Simulation summary

At the PW91 level, Ru2RhNiAl4 (space group R-3m) (-3% uniaxial strain along [0001]) shows a density of states within about 0.2 eV of the Fermi level of 0.191 states/eV per atom, an energy relative to the unstrained cell of 11.91 meV/atom and a uniaxial stress, positive in tension of -10.09 GPa.
At the revTPSS level, Al4N2PAs (space group Pm) shows a density of states within about 0.2 eV of the Fermi level of 0.085 states/eV per atom.